{"formula": "gallium nitride", "case": "defect pair of Cd on the Ga site and Fe on the Ga site, charge -1, spin 5/2, about Cs symmetry, nucleus: Ga with 4 N at 1.90 to 1.96 Å, 3.2 Å from the atom with the most spin, mean of 2 alike", "xc": "HSE06", "e²qQ/h for ⁶⁹Ga [MHz]": -10.8, "asymmetry parameter of the electric-field-gradient (EFG) tensor": 0.38, "integrated spin magnetization in the atom's Voronoi volume [electrons]": 0.014, "atomic s spin population ρs (PAW sphere) [electrons]": 0.003, "p-projected spin magnetization within the atom's PAW sphere [electrons]": 0.008, "d contribution to the site's PAW-sphere spin magnetisation [electrons]": 0.005}